According to r2SCAN, TlAs₂O₆ (No. 162) has a computed band gap of 0.00 eV.
At the HSE06 level, WTlSe₂Br (No. 29) shows a computed band gap of 1.86 eV.
At the HSE06 level, beta-Cu₂BaS₂ shows a computed band gap of 1.42 eV. When Cu2BaS2 (α, Pnma) is measured, the band gap is 2.3 eV.
At the HSE06 level, Rb2TlScF6 (F-43m) shows a computed band gap of 7.00 eV.
According to HSE06, Al₂YLaO₆ (No. 155) has a computed band gap of 6.26 eV.
At the HSE06 level, LiB3O5 (Pna21) shows a computed band gap of 9.83 eV.
At the HSE06 level, Ba5O2S3 (I4/mmm) shows a computed band gap of 1.11 eV.
At the HSE06 level, TlSiTe₂ (No. 55) shows a computed band gap of 0.89 eV.